DFT results

AuTeCl7 in #2 | r2SCAN+rVV10 | electron density of states mass: 4.0 m_e | effective density of conduction states at 300 K: 2e+20 per cm³ | distance to the next conduction band: 0.07 eV | hole mass: 2.8 m_e | hole density of states mass: 4.2 m_e | effective density of valence states at 300 K: 2.2e+20 per cm³
C6H18B3Cl6N3Si3 in R3c | r2SCAN+rVV10 | electron density of states mass: 1.4 m_e | effective density of conduction states at 300 K: 4.3e+19 per cm³ | distance to the next conduction band: 0.00 eV | hole mass: 24 m_e | hole density of states mass: 16 m_e | effective density of valence states at 300 K: 1.6e+21 per cm³
Rb3NpF6 in #5 | DFT (r2SCAN) | electron density of states mass: 0.40 m_e | effective density of conduction states at 300 K: 6.4e+18 per cm³ | distance to the next conduction band of its spin: 0.54 eV | distance to the conduction bottom of the other spin: 0.04 eV | hole density of states mass: 29 m_e | effective density of valence states at 300 K: 3.9e+21 per cm³
AgAlTeS in I212121 | r2SCAN+rVV10 | electron density of states mass: 0.23 m_e | effective density of conduction states at 300 K: 2.8e+18 per cm³ | distance to the next conduction band: 1.39 eV | hole mass: 0.62 m_e | hole density of states mass: 0.67 m_e | effective density of valence states at 300 K: 1.4e+19 per cm³
SrZr(BO3)2 in R-3 | DFT (r2SCAN) | electron density of states mass: 4.7 m_e | effective density of conduction states at 300 K: 2.6e+20 per cm³ | distance to the next conduction band: 0.20 eV | hole mass: 2.4 m_e | hole density of states mass: 5.1 m_e | effective density of valence states at 300 K: 2.9e+20 per cm³
Na2BaSiS4 in #121 | r2SCAN+rVV10 | electron density of states mass: 0.49 m_e | effective density of conduction states at 300 K: 8.6e+18 per cm³ | distance to the next conduction band: 1.18 eV | hole mass: 1.5 m_e | hole density of states mass: 1.4 m_e | effective density of valence states at 300 K: 4e+19 per cm³
Ge2OF2 in #12 | r2SCAN+rVV10 | electron density of states mass: 2.8 m_e | effective density of conduction states at 300 K: 1.1e+20 per cm³ | distance to the next conduction band: 0.22 eV | hole mass: 1.1 m_e | hole density of states mass: 2.6 m_e | effective density of valence states at 300 K: 1.1e+20 per cm³
Na2SbF6 in #136 | DFT (r2SCAN) | electron density of states mass: 5.7 m_e | effective density of conduction states at 300 K: 3.4e+20 per cm³ | distance to the next conduction band of its spin: 0.00 eV | hole mass: 6.4 m_e | hole density of states mass: 8.3 m_e | effective density of valence states at 300 K: 6e+20 per cm³